Calculated properties

| formula | symmetry | system | method | remark | result |
|---|---|---|---|---|---|
| monoclinic Cs2LiAgThO4 | Cm | at the lattice parameters of Rb2LiAgThO4 | MACE-MPA-0 (machine-learned potential) | without LO-TO splitting | highest-frequency Γ mode without LO–TO splitting 566 cm^-1 |
| Cs2MoF5 | P4/mmm | - | evGW0@r2SCAN | not the ground state | calculated energy gap 5.00 eV |
| trigonal HfMn2S6 | P-3m1 | - | rVV10 | - | stiffness matrix element C44 12.22 GPa; largest local spin magnetic moment μ_spin 2.944 μ_B; Poisson's ratio ν_H in the Hill approximation 0.229 |
| tetragonal RbLi2BN2 | I4/mmm | - | r2SCAN | - | cell volume per atom 12.4 Å^3/atom |
| trigonal Hf4Al2CF | P-3m1 | - | MS-PBEl | - | cell volume per atom 16.7 Å^3/atom |
| BeO | I4/m | +3% biaxial strain in the (001) plane | PET-MAD-S 1.6+D3(BJ) (machine-learned potential) | - | energy difference ΔE with respect to the unstrained lattice 17.08 meV/atom; average in-plane stress (tensile positive) 11.16 GPa |
| cubic magnesium dioxide | - | -3% [001] uniaxial strain | MACE-MPA-0 (machine-learned potential) | - | wavenumber of the lowest-lying optical phonon at the Brillouin zone centre (negative if imaginary) 172.1 cm^-1 |
| Ti2AlN | P63/mmc | +2% uniaxial strain along [1-100], other dimensions held | PBEsol | - | wavenumber of the lowest-lying optical phonon at the Brillouin zone centre (negative if imaginary) 103.7 cm^-1 |
| tetragonal Ta6IrPd | I4/mmm | - | HSE06 | - | cell volume per atom 17.1 Å^3/atom |
| KGaC2O6 | R-3 | - | PBEsol | - | stiffness matrix element C33 61.29 GPa; stiffness matrix element C44 20.33 GPa; Poisson's ratio ν_H in the Hill approximation 0.278; speed of sound (longitudinal, polycrystalline) 5.738 km s⁻¹; v_t (polycrystal) 3.182 km s⁻¹; elastic Debye temperature θ_D 462.4 K |
| SrLaCdIn | F-43m | - | PBEsol | - | wavenumber of the lowest-lying optical phonon at the Brillouin zone centre (negative if imaginary) 69.85 cm^-1; electron-phonon mass enhancement parameter λ 0.471; average distance an electron travels between collisions at 300 K 7.209 nm |
| orthorhombic RbLiI2 | Cmcm | - | LDA | doubtful | hole effective mass m_h* harmonically averaged over directions 0.733 m_e |
| rhombohedral NiSnTe2 | R-3m | - | mBEEF | - | calculated energy gap 0.00 eV |
| K3Bi3TeS2Se3 | Cm | - | LDA | - | electron effective mass m* 0.17 m_e |
| trigonal Be3CdZn2Se6 | P3m1 | - | r2SCAN+D3(BJ)-ATM | - | calculated energy gap 1.90 eV |
| monoclinic CsCl2 | C2/m | - | PET-OMat-S (machine-learned potential) | - | cell volume per atom 42.5 Å^3/atom |
| tetragonal CsPb2F5 | I4/mmm | -1.6% [100] uniaxial strain | PET-MAD-S 1.6+D3(BJ) (machine-learned potential) | - | cell volume per atom 19.0 Å^3/atom |
| trigonal LiGeP | P3m1 | - | MS2 | - | electron effective mass m* 0.42 m_e |
| trigonal NaLiMgTe2 | P3m1 | - | vdW-DF2 | - | formation enthalpy -1.09 eV atom⁻¹ |
| monoclinic In3GaP3Bi | Cm | - | r2SCAN+D3(BJ)-ATM+SOC | - | cell volume per atom 26.6 Å^3/atom |
| tetragonal CdTiTa | P4/nmm | - | MACE-MPA-0 (machine-learned potential) | - | formation enthalpy -0.01 eV atom⁻¹ |
| trigonal InGa3Te3S | P3m1 | - | PBEsol+D3(BJ) | - | hole effective mass m_h* harmonically averaged over directions 0.187 m_e |
| tetragonal sodium cadmium orthophosphate | I-4 | - | evGW0@r2SCAN | - | calculated energy gap 6.29 eV |
| trigonal Ti3Nb3Al2C4 | P-3m1 | - | PBEsol | - | formation enthalpy -0.74 eV atom⁻¹ |